Simulation summary

Sc$_{6}$Sn$_{2}$ON [Fm$\bar{3}$m, cubic] by DFT (r2SCAN) => colour CIELAB (L*) 63, colour CIELAB (a*) 1, colour CIELAB (b*) -2, colour CIELAB (C*) 3
Ti$_{4}$CSe$_{5}$ [C2/m, monoclinic] by DFT (r2SCAN) => colour CIELAB (L*) 68, colour CIELAB (a*) 6, colour CIELAB (b*) 8, colour CIELAB (C*) 10
Cu$_{3}$MnO$_{6}$ [Cmmm, orthorhombic] by r2SCAN+U => colour CIELAB (L*) 68, colour CIELAB (a*) 0.00, colour CIELAB (b*) -3, colour CIELAB (C*) 3
MnCo$_{3}$ [Immm, orthorhombic] by DFT (r2SCAN) => colour CIELAB (L*) 80, colour CIELAB (a*) -3, colour CIELAB (b*) 2, colour CIELAB (C*) 3
Ba2PdPtBi4 [Amm2] by r2SCAN+rVV10 => colour CIELAB (L*) 73, colour CIELAB (a*) 2, colour CIELAB (b*) 4, colour CIELAB (C*) 4
TaW [Fd-3m] by DFT (r2SCAN) => colour CIELAB (L*) 79, colour CIELAB (a*) 0.00, colour CIELAB (b*) 2, colour CIELAB (C*) 2
FeNi3Pt4 [I4/mmm] by DFT (r2SCAN) => colour CIELAB (L*) 85, colour CIELAB (a*) 0.00, colour CIELAB (b*) -1, colour CIELAB (C*) 1
PtZr$_{6}$Br$_{15}$ [Im$\bar{3}$m, cubic] by r2SCAN+rVV10 => colour CIELAB (L*) 51, colour CIELAB (a*) 6, colour CIELAB (b*) -10, colour CIELAB (C*) 12
Ti$_{6}$Rh$_{2}$N [P2$_{1}$/c, monoclinic] by DFT (r2SCAN) => colour CIELAB (L*) 74, colour CIELAB (a*) 3, colour CIELAB (b*) 2, colour CIELAB (C*) 4
zinc-blende gallium bismuthide by r2SCAN+rVV10 => colour CIELAB (L*) 69, colour CIELAB (a*) 3, colour CIELAB (b*) 0.00, colour CIELAB (C*) 3
tetragonal ZnRuSi4 [I4/mcm, tetragonal] by DFT (r2SCAN) => colour CIELAB (L*) 80, colour CIELAB (a*) -1, colour CIELAB (b*) 4, colour CIELAB (C*) 4
CaLaCu$_{3}$ [Cmcm, orthorhombic] by DFT (r2SCAN) => colour CIELAB (L*) 82, colour CIELAB (a*) 6, colour CIELAB (b*) 14, colour CIELAB (C*) 15
EuCuOSe [P4/nmm, tetragonal] by DFT (r2SCAN) => colour CIELAB (L*) 49, colour CIELAB (a*) 7, colour CIELAB (b*) -6, colour CIELAB (C*) 9
SnGeSe$_{3}$ [P$\bar{3}$1m, trigonal] by r2SCAN+rVV10 => colour CIELAB (L*) 66, colour CIELAB (a*) 0.00, colour CIELAB (b*) 1, colour CIELAB (C*) 1
CaNiPd [Imma, orthorhombic] by DFT (r2SCAN) => colour CIELAB (L*) 79, colour CIELAB (a*) 2, colour CIELAB (b*) 4, colour CIELAB (C*) 4
Ba$_{2}$PtSi [P2$_{1}$/m, monoclinic] by DFT (r2SCAN) => colour CIELAB (L*) 69, colour CIELAB (a*) 1, colour CIELAB (b*) 1, colour CIELAB (C*) 1